Computed values

We ran ωB97M-V/SMD//B3LYP-D4 on the aqueous cleavage of the Ge-Ge bond of GeH2(GeH3)-GeH3 (a cluster model of germanium) by water (helped by ethylenediamine) (3 more waters included explicitly, 1 mol dm⁻³ etchant, proceeds directly with no adduct) (remark: this method missed its lab check; ωB97M-V's barriers for Ge and SiGe are far above those from measured etch rates) and found that its Gibbs energy barrier at 25 °C (largest rise from the reactants or any minimum reached first) is 129.3 kJ/mol, its log10 of the Eyring rate per bond in s⁻¹ (25 °C, 1 mol/L of etchant) is -9.9 and its log10 of the second-order Eyring rate constant per bond in L mol⁻¹ s⁻¹ (25 °C, dilute limit) is -9.9.